Computed values

When the (11-20) surface of TiSi3C4 (P3m1) (6.3 Å film) is calculated with PET-OMAD-S (machine-learned potential), the γ_surf is 2.30 J/m^2. When the (10-10) surface of MgTe (P6422) (6.5 Å film) is calculated with GGA-PBE, the γ_surf is 0.30 J/m^2.